Computed values

compound & symmetry & case & method & enthalpy of formation [eV/atom] & measured \\
\hline
BaCu2O4 & P4/mnc & no spin & r²SCAN & -1.39 & - \\
Ta4WFe & P4/mmm & - & r²SCAN & -0.05 & - \\
MgB$_2$C$_6$ & F222, No. 22 & - & r²SCAN & -0.06 & - \\
MoS3 & R-3 & - & rev-vdW-DF2 & -0.35 & MoS3 (phase not stated): formation enthalpy = -61.2 kcal/mol (298 K) \\